Simulation summary

| formula | system | method | remark | result |
|---|---|---|---|---|
| Mo(110), with half a layer of O in threefold hollows (2×1) | surface Mo atom (bonded to 2 O and 10 Mo, and to C of the adsorbate; 1.0 Å below the adsorbate-free surface's top heavy atom; one of 2 alike) beside intact adsorbed CoCp(CO)2, coverage 0.89 per nm² | r2SCAN on r2SCAN+rVV10 geometries | - | ground-state q_Bader(Mo) 0.72 e; Bader charge on Mo in the core-hole state, including the charge of the hole 0.27 e; max–min spread in initial-state Mo 3d5/2 chemical shifts among like atoms 0.13 eV |
| single Mo atom on unsupported graphene with one V_C point defect | at its adsorption site | r2SCAN+rVV10 | - | Bader effective charge of Mo, positive for electron loss 1.20 e; Hirshfeld atomic spin moment, Mo 1.76 μB; total spin moment of the cell 2 μB; shortest Mo-C distance 1.95 Å |
| pristine Cu(111) | Mo atom (bonded to 2 O and 2 Cl, and to 2 Cu of the surface) of intact adsorbed MoO2Cl2, coverage 1.14 × 10¹⁴ cm⁻² | r2SCAN on r2SCAN+rVV10 geometries | partly dissociated, with a bond stretched by over 18%; at best metastable, as a reacted form is lower | ground-state q_Bader(Mo) 1.99 e; Bader charge on Mo in the core-hole state, including the charge of the hole 1.55 e; number of electrons gained by the adsorbate on core-hole formation from Bader analysis, which overestimates the charge transfer 1.17 |
| additional molybdenum atom in the amorphous Cu50Ta50 matrix | initially placed in the largest voids and relaxed, averaged over sites | r2SCAN | a learned potential made the glass | q_Bader(Mo) at the lowest-barrier saddle point -0.09 e; atoms-in-molecules (AIM) volume of Mo at the saddle of the easiest diffusion jump 16.6 Å3; magnetic moment of Mo at the saddle point of the lowest-barrier hop 0.0 μB; nearest-neighbor distance of Mo at the saddle point of the lowest-barrier hop 2.45 Å |